amorphous InGaZnO4 (cooled at 270 K/ps), In atom (bonded to 5 O at 2.04 to 2.26 Å), defect-free, quenched sample 4; HSE06 on r²SCAN geometries (remark: such values missed their lab check, which had only other elements; a learned potential made the glass); quadrupole coupling C_Q of ¹¹⁵In: -211 MHz
EtOH adsorbed on α-cristobalite SiO2(101) with 2.4 OSiMe3 and 2.4 OH per nm², coverage 0.61 × 10¹⁴ cm⁻², molecular state; r²SCAN+rVV10 (remark: one of several forms of this termination); deformation energy of the surface: 0.14 eV; deformation energy of the adsorbate: 0.02 eV; interaction energy of the deformed adsorbate and surface: -0.97 eV; nonlocal dispersion term of the adsorption energy: -0.29 eV